Formula & Case & Theory & Remark & Result \\
\hline
gas-phase reaction BiH2(vinyl) → BiH2 + vinyl & - & PBE0-D3(BJ) & not checked against measurements & bond dissociation energy at 298 K (as an enthalpy) 229.6 kJ mol⁻¹; reaction entropy at 298 K and 1 bar 161 J/(mol K) \\
gas-phase reaction CuCl(N2) → CuCl + N2 & - & ωB97M-V//PBE0-D3(BJ) & this method missed its lab check; unsure, as CCSD(T) disagrees & bond dissociation energy at 298 K (as an enthalpy) 89.5 kJ mol⁻¹; reaction free energy at 298 K and 1 bar 49 kJ mol⁻¹; reaction free energy at 500 K and 1 bar 21 kJ mol⁻¹; reaction free energy at 700 K and 1 bar -7 kJ mol⁻¹ \\
gas-phase reaction SnMe2Cl2 → SnMe2Cl + Cl & - & CCSD(T)//PBE0-D3(BJ) & - & bond dissociation energy at 298 K (as an enthalpy) 391.8 kJ mol⁻¹ \\
the gas-phase reaction Zn(SiCl3)Cl → ZnCl + SiCl3 & - & ωB97M(2)//PBE0-D3(BJ) & - & bond dissociation energy at 298 K (as an enthalpy) 300.7 kJ mol⁻¹ \\
gas-phase reaction WMeF5 → WF5 + Me & - & ωB97M(2)//PBE0-D3(BJ) & - & bond dissociation energy at 298 K (as an enthalpy) 203.1 kJ mol⁻¹ \\
gas-phase reaction MgCpF → MgCp + F & - & CCSD(T)//PBE0-D3(BJ) & not checked against measurements & bond dissociation energy at 298 K (as an enthalpy) 590.4 kJ mol⁻¹ \\
gas-phase reaction WCl4(NMe2)2 → WCl4(NMe2) + NMe2 & - & r2SCAN-D4//PBE0-D3(BJ) & not checked against measurements & bond dissociation energy at 298 K (as an enthalpy) 206.5 kJ mol⁻¹ \\
gas-phase reaction AlMe3(AsH3) → AlMe3 + AsH3 & - & ωB97M-V//PBE0-D3(BJ) & this method missed its lab check & bond dissociation energy at 298 K (as an enthalpy) 29.3 kJ mol⁻¹; reaction free energy at 298 K and 1 bar -12 kJ mol⁻¹; reaction free energy at 500 K and 1 bar -41 kJ mol⁻¹; reaction free energy at 700 K and 1 bar -69 kJ mol⁻¹ \\
gas-phase reaction Si(NH2)(OMe)3 → Si(OMe)3 + NH2 & - & ωB97M-V//PBE0-D3(BJ) & not checked against measurements & bond dissociation energy at 298 K (as an enthalpy) 490.8 kJ mol⁻¹; reaction free energy at 298 K and 1 bar 442 kJ mol⁻¹; reaction free energy at 500 K and 1 bar 410 kJ mol⁻¹; reaction free energy at 700 K and 1 bar 378 kJ mol⁻¹ \\
gas-phase reaction SiMe(NMe2)3 → SiMe(NMe2)2 + NMe2 & - & PBE0-D3(BJ) & not checked against measurements & bond dissociation energy at 298 K (as an enthalpy) 385.3 kJ mol⁻¹; reaction entropy at 298 K and 1 bar 208 J/(mol K) \\
the gas-phase reaction Al(NH2)3 → Al(NH2)2 + NH2 & - & r2SCAN-D4//PBE0-D3(BJ) & not checked against measurements; a structure keeps a stray imaginary mode & bond dissociation energy at 298 K (as an enthalpy) 422.6 kJ mol⁻¹ \\
gas-phase reaction SiF3(hfac) → SiF3 + hfac & hfac: hexafluoroacetylacetonato & r2SCAN-D4//PBE0-D3(BJ) & not checked against measurements & bond dissociation energy at 298 K (as an enthalpy) 434.2 kJ mol⁻¹ \\
gas-phase reaction Ge(MeCp)2 → Ge(MeCp) + MeCp & - & ωB97M(2)//PBE0-D3(BJ) & not checked against measurements & bond dissociation energy at 298 K (as an enthalpy) 275.1 kJ mol⁻¹ \\
gas-phase reaction Mg(OMe)2 → Mg(OMe) + OMe & - & ωB97M(2)//PBE0-D3(BJ) & not checked against measurements & bond dissociation energy at 298 K (as an enthalpy) 376.5 kJ mol⁻¹ \\
the gas-phase reaction GaBr → Ga + Br & - & ωB97M-V//PBE0-D3(BJ) & not checked against measurements & bond dissociation energy at 298 K (as an enthalpy) 392.8 kJ mol⁻¹; reaction free energy at 298 K and 1 bar 365 kJ mol⁻¹; reaction free energy at 500 K and 1 bar 346 kJ mol⁻¹; reaction free energy at 700 K and 1 bar 326 kJ mol⁻¹ \\
gas-phase reaction HfBr(OMe)3 → Hf(OMe)3 + Br & - & ωB97M-V//PBE0-D3(BJ) & not checked against measurements & bond dissociation energy at 298 K (as an enthalpy) 447.5 kJ mol⁻¹; reaction free energy at 298 K and 1 bar 396 kJ mol⁻¹; reaction free energy at 500 K and 1 bar 359 kJ mol⁻¹; reaction free energy at 700 K and 1 bar 323 kJ mol⁻¹ \\
the gas-phase reaction Ti(NMe2)2(OiPr)2 → Ti(NMe2)(OiPr)2 + NMe2 & - & ωB97M(2)//PBE0-D3(BJ) & not checked against measurements & bond dissociation energy at 298 K (as an enthalpy) 312.4 kJ mol⁻¹ \\
gas-phase reaction Zr(nPr)Cl3 → ZrCl3 + nPr & - & PBE0-D3(BJ) & not checked against measurements & bond dissociation energy at 298 K (as an enthalpy) 272.4 kJ mol⁻¹; reaction entropy at 298 K and 1 bar 179 J/(mol K) \\
gas-phase reaction Ta(SiMe3)F4 → TaF4 + SiMe3 & - & CCSD(T)//PBE0-D3(BJ) & not checked against measurements & bond dissociation energy at 298 K (as an enthalpy) 245.8 kJ mol⁻¹ \\
gas-phase reaction AlCl2(NHMe) → AlCl2 + NHMe & - & PBE0-D3(BJ) & not checked against measurements & bond dissociation energy at 298 K (as an enthalpy) 394.2 kJ mol⁻¹; reaction entropy at 298 K and 1 bar 174 J/(mol K) \\
gas-phase reaction TeH(OtBu) → TeH + OtBu & - & ωB97M(2)//PBE0-D3(BJ) & not checked against measurements; spin-orbit coupling is treated only roughly & bond dissociation energy at 298 K (as an enthalpy) 213.2 kJ mol⁻¹ \\
gas-phase reaction BiH2(NEtMe) → BiH2 + NEtMe & - & CCSD(T)//PBE0-D3(BJ) & not checked against measurements & bond dissociation energy at 298 K (as an enthalpy) 170.1 kJ mol⁻¹ \\
the gas-phase reaction Sb(NMe2)2 → Sb(NMe2) + NMe2 & - & PBE0-D3(BJ) & not checked against measurements; a ground state's spin is unsure & bond dissociation energy at 298 K (as an enthalpy) 195.6 kJ mol⁻¹; reaction entropy at 298 K and 1 bar 185 J/(mol K) \\
gas-phase reaction ZnMe(OMe) → Zn(OMe) + Me & - & CCSD(T)//PBE0-D3(BJ) & the same calculation in ωB97M-V missed its lab check & bond dissociation energy at 298 K (as an enthalpy) 325.5 kJ mol⁻¹ \\